When the reaction O-SiH2(NEt2)* + H → O-SiH2(NEtCHMe)* + H2 (hydrogen abstraction by a radical; following O-H* + SiH2(NEt2)2 → O-SiH2(NEt2)* + HNEt2; the grafted Si is bonded to one O of the surface) on α-cristobalite SiO$_2$(101) at a hydroxyl coverage of 4.9 nm⁻² (one OH per silanol Si) (calculated in a cell of 1.63 square nanometers) is calculated with HSE06-D3(BJ)//r2SCAN+rVV10 with a ωB97M-V cluster correction (remark: not checked against measurements; no other adsorption site was searched), the reactant E$_{ad}$ (negative for exothermic adsorption) is 0.15 eV.

We ran ωB97M-V//ωB97X-D3(BJ) on gaseous GeMe3(StBu) (name: (tert-butanethiolato)trimethylgermane) (remark: not checked against measurements) and found that its vertical IP is 8.26 eV and its adiabatic ionization potential is 7.98 eV.

We ran RPBE//rev-vdW-DF2 on adsorbed CH$_3$NCH$_2$ on the silicon-terminated (210) surface of HfSi (indexed with b < c < a) (remark: the same calculation in rev-vdW-DF2 missed its lab check on binding energies) and found that its harmonic ΔG$_{ads}$ at 200 °C, 10 Pa is 0.72 eV, its harmonic ΔG$_{ads}$ at 300 °C, 10 Pa is 1.00 eV and its harmonic ΔG$_{ads}$ at 400 °C, 10 Pa is 1.27 eV.

We ran HSE06 on near-interfacial V_O in an amorphous HfO$_2$/In$_3$GaZn$_2$O$_8$ bilayer, both layers amorphous (2.5 Å from interface 1 in a-In$_3$GaZn$_2$O$_8$, coordinated by 3 In and 1 Zn) (remark: one site in one model) and found that its total spin magnetic moment (q = +2) is 0.00 Bohr magnetons and its shortest In···In separation across the vacancy, charge state +2 is 3.38 angstrom.

We ran PBEsol on Hf$_{0.5}$Zr$_{0.5}$O$_2$ (Pca2₁) ((111) film, -2% biaxial strain, Hf$_{16}$Zr$_{16}$O$_{64}$ SQS cell, homogeneous polarization switching via Pbcm with O crossing the cation planes) (remark: the same calculation in r2SCAN+rVV10 missed its lab check; real films switch at far lower fields) and found that its intrinsic coercive field from max. dE/dP along the path, forward switching is 17.7 MV/cm and its backward intrinsic coercive field (maximum-slope estimate from the switching path) is 16.6 MV/cm.

We ran ωB97M-V//ωB97X-D3(BJ) on the entrance-channel complex of the gas-phase NiCl$_2$ + CH$_3$ → NiCl + CH$_3$Cl abstraction (multiplicity = 2) (remark: not checked against measurements; spin-contaminated) and found that its enthalpy change from the free reactants at 298 K is -108.6 kJ mol⁻¹.

We ran PBEsol on random substitution of nitrogen by boron in N1 Ta2 in #164 (defect-to-lattice-site ratio 12.1:100, corresponding to 36% of the nitrogen positions) and found that its minimum B–B nearest-neighbor distance is 3.09 angstrom, its smallest separation between any boron atom and its nearest nitrogen neighbour is 3.08 angstrom, its smallest separation between any boron atom and its nearest tantalum neighbour is 2.18 angstrom, its minimum N–N nearest-neighbor distance is 3.07 angstrom, its smallest separation between any nitrogen atom and its nearest tantalum neighbour is 2.15 angstrom and its minimum Ta–Ta nearest-neighbor distance is 2.92 angstrom.

We ran r2SCAN+rVV10//rev-vdW-DF2 on the surface reaction Al(CH$_3$CH(CH$_2$)CH$_3$)2(acac)(ads) → Al(CH$_3$CH(CH$_2$)CH$_3$)(acac)(ads) + CH$_3$CH(CH$_2$)CH$_3$(ads) on Al/Sc-terminated Al$_3$Sc(111) (acac: acetylacetonate) (remark: the same calculation in rev-vdW-DF2 missed its lab check) and found that its intrinsic activation energy of the surface step, from the adsorbed reactant is 1.25 eV and its apparent activation barrier, referenced to the gas-phase reactant is -0.45 eV.